Crystal & Case & Method & Remark & ΔE$_{seg}$ for the most stable segregation site, bulk Ru substitutional reference (negative = attractive) [eV] \\
\hline
Mo at the symmetric [1$\bar{2}$10] tilt grain boundary with (10$\bar{1}$1) boundary plane in hcp Ru & one solute atom per 0.66 nm² & RPBE & the same calculation in r2SCAN missed its lab check & -0.21 \\